r²SCAN gives Mo4CoNi3Si4 (space group Pm) an average distance from the Mo site to its 11 nearest neighbors of 2.690 Å.